Computed values

When the isolated neutral Kr–Rh diatomic system (lowest electronic state found, head-on collision, by centre-of-mass energy) is calculated with scalar-relativistic CCSD(T) (remark: not checked against measurements), the r_min at 3000 eV is 0.4657 Å.

We ran r2SCAN+rVV10 on a surface Mo atom (bonded to 10 Mo, and to 2 C of the adsorbate; 0.1 Å above the adsorbate-free surface's top heavy atom; one of 2 alike) beside intact adsorbed SiPh(OMe)3 on bare (110)-oriented molybdenum surface (coverage 0.65 per nm²) and found that its shortest Mo-Mo bond distance is 2.73 Å, its maximum bond distance r_max(Mo–Mo) is 3.15 Å, its minimum Mo–C bond distance to the adsorbed species is 2.20 Å and its d_max(Mo–C) to the adsorbate is 2.49 Å.

When a wurtzite-phase Zn0.67Mg0.33O (0001) layer between two grounded Rh-terminated RhAl (001) contacts (8 cation planes thick, ordered alloy with zigzag chains of the rarer cation, CsCl-type RhAl strained to fit the film, abrupt single-domain model) is calculated with PBEsol on r2SCAN+rVV10 geometries (remark: the same calculation in r2SCAN+rVV10 missed its lab check; the electrode is strained by up to 5.8%; a band edge may be pinned at the Fermi level; includes any change in the interface's bonding), the electron barrier change ΔΦn upon polarization switching (away from the electrode minus toward it) is -0.28 eV.

We ran r2SCAN on Ba-substituted m-phase Hf0.75Zr0.25O2 (P21/c) with a Ba cation fraction of 6.25% and a compensating O-vacancy fraction of 3.12% (stress-free, one quasi-random Hf23Zr7Ba2O62 cell) (remark: not checked against measurements) and found that its energy above the polar orthorhombic phase (Pca2_1) is -29.4 meV per formula unit.

We ran transition-state theory with Eckart tunneling on PW6B95-D3(BJ)//ωB97X-D3(BJ) on the gas-phase oxygen transfer Ir(Me-amd)(CO) + N2O → IrO(Me-amd)(CO) + N2 (Me-amd: N,N'-dimethylacetamidinate) (remark: the same calculation in ωB97M-V missed its lab check on rates; needs a change of spin, so may be far slower; strong spin-orbit coupling is left out; a far lower saddle may exist) and found that its singlet-channel log₁₀[k∞(100 °C)/(cm³ molecule⁻¹ s⁻¹)] is -15.6, its singlet-channel log₁₀[k∞(200 °C)/(cm³ molecule⁻¹ s⁻¹)] is -15.4, its singlet-channel log₁₀[k∞(300 °C)/(cm³ molecule⁻¹ s⁻¹)] is -15.2 and its singlet-channel log₁₀[k∞(400 °C)/(cm³ molecule⁻¹ s⁻¹)] is -15.0.

We ran LAK with a full core hole on r2SCAN geometries on an O atom (neighbours In at 2.11 Å (which has 5 O), In at 2.20 Å (5 O), In at 2.21 Å (5 O), In at 2.30 Å (4 O); 2.7 Å from the defect) at an O vacancy (charge 0; the missing O was bonded to 4 In; nearest metals In at 1.5 Å, In at 1.9 Å, In at 2.4 Å, In at 2.6 Å and In at 3.7 Å) in amorphous In-Ga-Zn-O (In:Ga:Zn = 10:1:1) (1 eV broadening, energy scale calibrated to ZnO's measured peak) (remark: such values missed their lab check; a learned potential made the glass; includes a lasting rearrangement of the glass) and found that its O K-edge absorption onset at a cross section of 0.25 Mb is 531.35 eV, its centroid energy of the O K-edge absorption spectrum between 528 and 548 eV is 538.06 eV, its position of the 1st of 2 absorption peaks at the O K edge is 533.0 eV and its energy of the 2nd of 2 maxima in the oxygen K-edge X-ray absorption spectrum is 536.2 eV.

When a Zn atom (with a share of the trapped electrons; neighbours O at 1.89, 1.90 and 2.01 Å; nearest metal In at 2.73 Å; 2.32 Å from the defect) at interstitial H (charge -1; as a hydroxyl; nearest metals Zn at 2.3 Å, Zn at 2.4 Å, Zn at 2.7 Å, In at 2.7 Å and In at 3.0 Å) in amorphous In-Zn oxide (In:Zn = 2:1) is calculated with LAK on r2SCAN geometries (remark: such values missed their lab check; a learned potential made the glass; it may ionize in a larger cell; metals trap two of the electrons, and in HSE06 such forms are almost never as stable as charge +1), the ⁶⁷Zn quadrupole coupling constant (C_Q) is -30.0 MHz and the quadrupolar asymmetry parameter ηQ is 0.83.

When B on Be's site in wurtzite BeO in P63mc (charge -3, atom: O with 1 B at 1.38 Å and 2 Be at 1.53 to 1.57 Å, 1.4 Å from the defect) is calculated with PBEsol ΔSCF on r2SCAN geometries (remark: such values missed their lab check), the O 1s BE shift vs. pristine crystal is -2.65 eV.